First-principles data

one Mn atom on free-standing monolayer 1H-MoTe2 with one Mo vacancy; r²SCAN+rVV10 (remark: this method missed its lab check); E_bind at the most favourable binding site, free-atom reference, positive when bound: 6.33 eV; energy of the transition state for crossing the sheet, with the free atom as zero: -1.57 eV; ΔE at the most stable site vs. bulk Mn: -2.88 eV; E_f of the penetration transition state (μ_Mn = bulk Mn): 1.88 eV; lowest-energy-site energy with respect to an adatom on the pristine monolayer: -5.48 eV; transition-state energy for passing through the sheet, relative to an adatom on the pristine sheet: -0.72 eV
a-InGaZnO₄ (6.9 OH/nm²), surface Zn atom (bonded to 3 O, and to Cl of the adsorbate; 0.6 Å below the adsorbate-free surface's top heavy atom) beside intact adsorbed ZnCl2, θ = 0.86 nm⁻²; PBEsol ΔSCF on r²SCAN+rVV10 geometries (remark: its lab check passed, but had no case like this; one small patch, and a learned potential made the glass; the surface is metastable, as it has a lower form; a bond of the surface opens); zinc 2p3/2 core-electron binding energy shift (ΔCEBE) from the same level in the substrate: 0.66 eV
F adatom on MnP-type RhSi(010), one per surface cell, in-plane cell area 142 Å²; PBEsol + Boltzmann transport (remark: the same calculation in r2SCAN missed its lab check on pure metals); 1 - p (0 for a specular surface): 0.751; surface-scattering contribution to the resistivity–thickness product per surface, thick-film limit, averaged over current directions: 143.90 μΩ cm nm; surface-scattering contribution to the resistivity–thickness product per surface, thick-film limit, current along [100]: 238.25 μΩ cm nm; surface-scattering contribution to the resistivity–thickness product per surface, thick-film limit, current along [001]: 49.56 μΩ cm nm; diffuse scattering cross section per defect: 2.5 Å²; defect-induced increase in the resistivity-thickness product, scaled to a defect density of 1 nm⁻²: 4.86 μΩ cm nm
a-SiO₂ (4.1 OH/nm²), reaction O-H* + Ru(EtCp)2 → O-Ru(EtCp)* + EtCpH (Ru(EtCp)2 = bis(ethylcyclopentadienyl)ruthenium) at a full inhibitor layer of (dimethylamino)trimethylsilane (bound by SiMe3(NMe2) + H* → SiC3H9* + C2H7N; 2.8 per nm²), cell footprint 1.45 nm²; optB88-vdW//r²SCAN+rVV10 (remark: not checked against measurements; one patch of a glass that a learned potential made; the slab has a lower form); ΔE, separated reactants → adsorbed products: 2.43 eV; reaction energy from the separated reactants to the separated products: 2.30 eV
adsorbed Mo cluster of size n = 6 on Rh(111), no reaction with the surface; PBEsol (remark: the same calculation in r2SCAN+rVV10 missed its lab check); energy of the heaped or upright form less the flat-lying form: 0.81 eV
the reaction CH3C(CH)NCCHN* → CH3C(CH)NC* + HCN* on Co/Si-terminated CoSi(100); harmonic transition-state theory on RPBE//rev-vdW-DF2; log10(k_f/s⁻¹) at 200 °C: 2.7; log10(k_f/s⁻¹) at 300 °C: 4.6; log10(k_f/s⁻¹) at 400 °C: 6.0; log10 of the reverse rate constant in s⁻¹ at 300 °C, per site at unit coverages: 2.8
cyclo[C(CHCH₂)CHCHCHCH]* to cyclo[C(CCH₂)CHCHCHCH]* + H* over Ni-terminated δ-Ni₂Si(100) (axes b < a < c); r²SCAN+rVV10//rev-vdW-DF2 (remark: the same calculation in rev-vdW-DF2 missed its lab check); activation barrier relative to the adsorbed reactant: 1.10 eV
aqueous cleavage of the Si-O bond of SiF3-OSi(OH)3 (a cluster model of SiO2) by water (helped by NH4⁺), 3 added explicit waters, c(etchant) = 1 mol/L, associative path instead of the lowest path located; LC-ωPBE-D3(BJ)/SMD//B3LYP-D4 (remark: this method missed its lab check); Gibbs energy of activation at 25 °C taken as the largest increase from the reactants or any preceding minimum: 44.3 kJ mol⁻¹